Computed values

β-Si3N4(0001) with 6.0 NH2 and 6.0 NH per nm², surface N atom (bonded to 2 H and Si, and to Hf of the adsorbate; 0.1 Å above the adsorbate-free surface's top heavy atom) beside the adsorbed product of the step N-Hf(NEtMe)3* + NH3 → N-Hf(NH2)(NEtMe)2* + HNEtMe (earlier: Hf(NEtMe)4 binds at N-H and loses NEtMe as HNEtMe), coverage 0.67 per nm² by r2SCAN on r2SCAN+rVV10 geometries (remark: the product may have lower forms) => atoms-in-molecules (AIM) charge on N in the ground state -1.61 e, Q_Bader of N (final state, incl. core-hole charge) -1.44 e
α-cristobalite SiO2(101) with 4.9 single silanols per nm², N atom (in C3H10HfNO2; bonded to 2 C and Hf) of the adsorbed product of the step O-Hf(NEtMe)2(OH)* + H2O → O-Hf(NEtMe)(OH)2* + HNEtMe (earlier: Hf(NEtMe)4 binds at O-H and loses NEtMe as HNEtMe, then H2O replaces the grafted group's NEtMe with OH, releasing HNEtMe), coverage 0.61 per nm² by r2SCAN on r2SCAN+rVV10 geometries (remark: the product may have lower forms) => atoms-in-molecules (AIM) charge on N in the ground state -1.30 e, Q_Bader of N (final state, incl. core-hole charge) -1.19 e, Bader electrons gained by the adsorbate upon core-hole creation (overestimates the charge transfer) 0.14
wurtzite GaN (P63mc), Sn on Ga's site next to interstitial N, charge 0 by r2SCAN meta-GGA => atoms-in-molecules (AIM) charge of one nitrogen atom 3.5 Å from the defect's center -1.60 e, atoms-in-molecules (AIM) charge of one gallium atom 3.6 Å from the defect's center 1.63 e, atoms-in-molecules (AIM) charge of one nitrogen atom 3.9 Å from the defect's center -1.60 e, atoms-in-molecules (AIM) charge of one nitrogen atom 4.0 Å from the defect's center -1.61 e, atoms-in-molecules (AIM) charge of one nitrogen atom 4.2 Å from the defect's center -1.62 e
clean (110) surface of tungsten, N atom (in C8H23N4Zr; bonded to 2 C and Zr, and to W of the surface; one of 2 alike) of reacted Zr(NMe2)4 (split into C8H23N4Zr (on W) and H (on W)), coverage 0.88 per nm² by r2SCAN on r2SCAN+rVV10 geometries (remark: other products may be lower) => atoms-in-molecules (AIM) charge on N in the ground state -1.28 e, Q_Bader of N (final state, incl. core-hole charge) -1.22 e, Bader electrons gained by the adsorbate upon core-hole creation (overestimates the charge transfer) 0.65
m-HfO2, N-for-O substitution paired with a F-for-O substitution, charge 0, on the O site with 3 Hf at 2.04 to 2.14 Å and the O site with 4 Hf at 2.14 to 2.25 Å, atom: N with 4 Hf at 2.11 to 2.19 Å, 1 F at 2.54 Å and 3 O at 2.63 to 2.72 Å, part of the defect by r2SCAN meta-GGA => QTAIM atomic charge of N in the ground state -1.70 e
AlN(0001) with NH2 (θ = 3/4) and NH3 (θ = 1/4) coadsorbed on separate top-layer Al atoms, surface N atom (bonded to 2 H and Al, and to Mo of the adsorbate; accepting an H bond from N, donating 2 H bonds to N; 0.2 Å above the adsorbate-free surface's top heavy atom) beside intact adsorbed MoO2Cl2, coverage 1.00 per nm² by r2SCAN on r2SCAN+rVV10 geometries (remark: the slab has an unscreened polarization field) => atoms-in-molecules (AIM) charge on N in the ground state -1.61 e, Q_Bader of N (final state, incl. core-hole charge) -1.44 e
Mo (Im-3m), interstitial N, most stable site, N next to 6 Mo by r2SCAN meta-GGA => N Bader charge -1.51 e, volume of the N atom's Bader basin 8.3 Å^3
H_fcc/Ru(0001) at θ_H = 1, N atom (in C2H7N, which has no bond to the surface; bonded to H and 2 C) of reacted Sn(NMe2)4 (split into C6H18N3Sn (on Ru) and C2H7N (with H from the slab, with no bond to the surface)), coverage 0.99 per nm² by r2SCAN on r2SCAN+rVV10 geometries (remark: other products may be lower; a charge-transfer final state, so the main line may lie higher) => Q_Bader of N (final state, incl. core-hole charge) -1.21 e, Bader electrons gained by the adsorbate upon core-hole creation (overestimates the charge transfer) 0.56
clean (111) surface of rhodium, N atom (in NH2; bonded to 2 H, and to 2 Rh of the surface; one of 2 alike) of the adsorbed product of the step N2H4 → NH2* + NH2* (N2H4 dissociates at its N-N bond), coverage 1.01 per nm² by r2SCAN on r2SCAN+rVV10 geometries (remark: the product may have lower forms) => atoms-in-molecules (AIM) charge on N in the ground state -1.09 e, Q_Bader of N (final state, incl. core-hole charge) -1.16 e, Bader electrons gained by the adsorbate upon core-hole creation (overestimates the charge transfer) 0.68